Computed values

* Hf3SnO8 [P2], Zr substituting for Hf (site 1 of 3), 1 in 6: DFT-HSE06 (remark: doubtful: it includes the strain energy of another functional's geometry) substitution energy E_sub 0.3 eV
* BeZn3Te4 [P-4m2], Cl substituting for Te (next to 2 Be and 2 Zn), 1 in 16: PET-OMAD-S (machine-learned potential) substitution energy E_sub 0.1 eV
* EuMg2Sb2 [#164], substitutional lanthanum impurity at the europium site (La_Eu), sublattice concentration 1/6: MACE-MPA-0 (machine-learned potential) substitution energy E_sub 0.0 eV
* GaAl3B2P6 [C2], As substituting for P (next to 2 Al and 2 B), 1 in 18: DFT (LDA) (remark: doubtful: it includes the strain energy of another functional's geometry) substitution energy E_sub 0.4 eV
* nine-layer rhombohedral BaRuO3, substitutional fluorine impurity at the oxygen site (F_O) (site 2 of 2), sublattice concentration 1/18: DFT-r2SCAN substitution energy E_sub -1.0 eV
* MgHfN2 [#141], substitutional gold impurity at the magnesium site (Au_Mg), sublattice concentration 1/8: DFT-PBEsol substitution energy E_sub 5.2 eV
* NbAu2 [P6/mmm], Pb substituting for Nb, 1 in 9: DFT-r2SCAN (remark: doubtful) substitution energy E_sub 1.8 eV
* BaNb7O9 [P4/mmm], Cd substituting for Nb (site 1 of 3), 1 in 14: r2SCAN+SOC (remark: doubtful: it includes the strain energy of another functional's geometry) substitution energy E_sub 2.8 eV